Computed values

a single Ta adatom on monolayer 1T-PtSe2, including any reaction with the surface / rev-vdW-DF2 (remark: the same calculation in r2SCAN+rVV10 missed its lab check; an atom lies within the surface; it reacts with the surface, and a lower structure may well be missing) / single-atom adsorption strength relative to the gas-phase atom (higher = more strongly bound) 7.44 eV
one adsorbed molybdenum atom on a dimerized Si(100)-(2×1) surface whose dimer atoms each carry a single hydrogen atom, with any surface reaction taken into account / HSE06+D3(BJ)//r2SCAN+rVV10 (remark: the same calculation in r2SCAN+rVV10 missed its lab check; an atom lies within the surface; it reacts with the surface, and a lower structure may well be missing) / single-atom adsorption strength relative to the gas-phase atom (higher = more strongly bound) 2.67 eV
single Sn adatom on monolayer MoS2, not reacted with the substrate / rev-vdW-DF2 (remark: the same calculation in r2SCAN+rVV10 missed its lab check; the program warned about an electronic state) / single-atom adsorption strength relative to the gas-phase atom (higher = more strongly bound) 1.21 eV
Sn adatom on Cu(100), not reacted with the substrate / PBEsol (remark: the same calculation in r2SCAN+rVV10 missed its lab check; the program warned about an electronic state) / single-atom adsorption strength relative to the gas-phase atom (higher = more strongly bound) 4.13 eV
one Ir atom adsorbed on F-covered TiN(111) (1 ML F at the positions of the next N plane), with any surface reaction taken into account / RPBE (remark: the same calculation in r2SCAN+rVV10 missed its lab check; it reacts with the surface, and a lower structure may well be missing; an idealized termination) / single-atom adsorption strength relative to the gas-phase atom (higher = more strongly bound) 4.07 eV
single aluminum atom supported on bare m-HfO2(-111), not reacted with the substrate / r2SCAN+rVV10 (remark: this method missed its lab check; rests on an intact structure that is metastable against reacting with the surface) / single-atom adsorption strength relative to the gas-phase atom (higher = more strongly bound) 2.42 eV
W adatom on bare AlN(10-10), not reacted with the substrate / PBEsol (remark: the same calculation in r2SCAN+rVV10 missed its lab check) / single-atom adsorption strength relative to the gas-phase atom (higher = more strongly bound) 3.96 eV
a single Cu adatom on α-cristobalite SiO2(101) with 4.9 NH2 per nm², unreacted with the surface / HSE06+D3(BJ)//r2SCAN+rVV10 (remark: the same calculation in r2SCAN+rVV10 missed its lab check; the surface is metastable, as it has a lower form) / single-atom adsorption strength relative to the gas-phase atom (higher = more strongly bound) 0.72 eV
Rh adatom on W(110), not reacted with the substrate / r2SCAN+rVV10 (remark: this method missed its lab check) / single-atom adsorption strength relative to the gas-phase atom (higher = more strongly bound) 6.32 eV
single Ir adatom on Ru(0001), with a quarter layer of O in hcp hollows (2×2), with any surface reaction taken into account / PBEsol (remark: the same calculation in r2SCAN+rVV10 missed its lab check; it reacts with the surface, and a lower structure may well be missing) / single-atom adsorption strength relative to the gas-phase atom (higher = more strongly bound) 5.75 eV
single Ti atom on pristine α-Al2O3(0001), not reacted with the substrate / HSE06+D3(BJ)//r2SCAN+rVV10 (remark: the same calculation in r2SCAN+rVV10 missed its lab check) / single-atom adsorption strength relative to the gas-phase atom (higher = more strongly bound) 3.37 eV
single Rh adatom on bare bixbyite In2O3(111), with any surface reaction taken into account / rev-vdW-DF2 (remark: the same calculation in r2SCAN+rVV10 missed its lab check; it reacts with the surface, and a lower structure may well be missing) / single-atom adsorption strength relative to the gas-phase atom (higher = more strongly bound) 3.25 eV
Mo adatom on bare MgO(100), not reacted with the substrate / r2SCAN+rVV10 (remark: this method missed its lab check) / single-atom adsorption strength relative to the gas-phase atom (higher = more strongly bound) 0.64 eV
Au adatom on Ti(0001), not reacted with the substrate / PBEsol (remark: the same calculation in r2SCAN+rVV10 missed its lab check; the program warned about an electronic state; the slab's magnetism may be an artefact) / single-atom adsorption strength relative to the gas-phase atom (higher = more strongly bound) 4.69 eV
a single Ag adatom on bare Ge(100), with buckled dimers (p(2×2)), unreacted with the surface / r2SCAN+rVV10 (remark: this method missed its lab check; may include a change of the surface itself) / single-atom adsorption strength relative to the gas-phase atom (higher = more strongly bound) 2.31 eV
single bismuth atom on the clean, distorted (100) face of cubic TaN, not reacted with the substrate / PBEsol (remark: the same calculation in r2SCAN+rVV10 missed its lab check; a soft, vacancy-free slab, unlike the real crystal) / single-atom adsorption strength relative to the gas-phase atom (higher = more strongly bound) 2.97 eV
Al adatom on bare InP(110), not reacted with the substrate / r2SCAN+rVV10 (remark: this method missed its lab check; may include a change of the surface itself) / single-atom adsorption strength relative to the gas-phase atom (higher = more strongly bound) 2.58 eV
single Ir adatom on bare Si0.5Ge0.5(100), with buckled dimers (p(2×2)), with any surface reaction taken into account / rev-vdW-DF2 (remark: the same calculation in r2SCAN+rVV10 missed its lab check; an atom lies within the surface; it reacts with the surface, and a lower structure may well be missing) / single-atom adsorption strength relative to the gas-phase atom (higher = more strongly bound) 6.46 eV
a single Mo adatom on bare tetragonal W2N(001), of the β-Mo2N type, unreacted with the surface / RPBE (remark: the same calculation in r2SCAN+rVV10 missed its lab check; rests on an intact structure that is metastable against reacting with the surface; the surface is metastable, as it has a lower form) / single-atom adsorption strength relative to the gas-phase atom (higher = more strongly bound) 3.82 eV
single Mg adatom on monolayer WSe2, not reacted with the substrate / r2SCAN+rVV10 (remark: this method missed its lab check) / single-atom adsorption strength relative to the gas-phase atom (higher = more strongly bound) 0.26 eV
single Ir adatom on β-Si3N4(0001) with 6.0 Si-H and 6.0 NH per nm², with any surface reaction taken into account / rev-vdW-DF2 (remark: the same calculation in r2SCAN+rVV10 missed its lab check; it reacts with the surface, and a lower structure may well be missing) / single-atom adsorption strength relative to the gas-phase atom (higher = more strongly bound) 4.17 eV
single W adatom on clean NiSi(010) (Pnma setting with b as the shortest axis), with any surface reaction taken into account / RPBE (remark: the same calculation in r2SCAN+rVV10 missed its lab check; it reacts with the surface, and a lower structure may well be missing; the thin slab distorts; the surface is metastable, as it has a lower form) / single-atom adsorption strength relative to the gas-phase atom (higher = more strongly bound) 6.33 eV
Rh adatom on bare TiC(100), not reacted with the substrate / r2SCAN+rVV10 (remark: this method missed its lab check) / single-atom adsorption strength relative to the gas-phase atom (higher = more strongly bound) 4.16 eV
Cu on 1L 1T-SnS2 (one adsorbed atom), not reacted with the substrate / PBEsol (remark: the same calculation in r2SCAN+rVV10 missed its lab check) / single-atom adsorption strength relative to the gas-phase atom (higher = more strongly bound) 3.36 eV